DFT results

1. Rh3Te4 [C2/m]: SevenNet-0 (machine-learned potential) formation energy -0.4 eV per atom
2. monoclinic Ge<sub>7</sub>Si<sub>5</sub> [#8]: PBE formation energy 0.0 eV per atom
3. MgZn2O3 [Imm2]: SevenNet-l3i5 (machine-learned potential) formation energy -1.8 eV per atom
4. Cd6TeSSe4 [Cm, no. 8]: r2SCAN formation energy -0.7 eV per atom